Q: What does r²SCAN give for the (100) Li3TaO4 surface [#13] (terminated by a half layer of Li over 2 O, from the bulk band edges)?
A: The ionization energy is 5.98 eV.

Task: estimate the r2SCAN with HSE06 band edges result for Sb_Te in SnTe3O8 [#206] (in the growth that favours it most).
Answer: formation energy with Fermi level at valence band top (charge +1) 0.28 eV, formation energy with Fermi level at valence band top (charge 0) 1.40 eV and formation energy with Fermi level at valence band top (charge -1) 3.18 eV

Task: estimate the r2SCAN with HSE06 band edges result for S on F's site in Sr2TeF2 [I4/mmm] (in the growth that favours it most) (remark: further charges may be stable).
Answer: formation energy with Fermi level at valence band top (charge 0) 2.21 eV and formation energy with Fermi level at valence band top (charge -1) 2.71 eV

Task: estimate the r2SCAN+rVV10 with HSE06 band edges result for C_P in Ca8AsP3I4 [#166].
Answer: zero phonon line (hole capture at charge -1) 1.15 eV, relaxation energy (hole capture at charge -1) 0.52 eV, mean phonon energy (hole capture at charge -1) 24 meV, lower bound on the Huang Rhys factor (hole capture at charge -1) 21.5, classical barrier to nonradiative capture (hole capture at charge -1) 0.19 eV and emission peak if radiative (hole capture at charge -1) 0.63 eV

Task: estimate the r²SCAN result for a random alloy of Cu0.75Ag0.25AlS2 [I-42d].
Answer: mean nearest neighbour distances (Cu–S) 2.32 Å and mean nearest neighbour distances (Ag–S) 2.51 Å

Task: estimate the HSE result for La on Zr's site next to Ta on Zr's site in monoclinic ZrO2 [P21/c].
Answer: binding energy (positive if they attract) (Fermi level at mid-gap) 0.29 eV, binding energy (positive if they attract) (Fermi level at the conduction band's bottom) 0.13 eV and binding energy (positive if they attract) (between neutral defects) 4.12 eV

Q: What does r2SCAN with HSE06 band edges give for Y_i in CaFe2O4-type SrY2O4 (in the growth that favours it most) (remark: further charges may be stable)?
A: The formation energy with Fermi level in mid gap is 1.90 eV.

Q: What does r2SCAN+rVV10 give for ScSAt [#59]?
A: The exfoliation energy is 14.7 meV/Å², the exfoliation energy is 49 meV/atom, the layer ionisation energy is 5.89 eV and the layer electron affinity is 4.19 eV.